* orthorhombic SnP2N4 (Cmm2, No. 35): r2SCAN+SOC spin splitting of the valence band 0.00 meV, conduction-band spin splitting Δc 0.00 meV, coefficient α of the linear-in-k spin splitting in the conduction band 0.06 eV Å
* Rb2K2BeP2 (R-3m): r2SCAN+SOC spin splitting of the valence band 0.00 meV, α (VB spin splitting) 0.00 eV Å, conduction-band spin splitting Δc 0.00 meV, coefficient α of the linear-in-k spin splitting in the conduction band 0.00 eV Å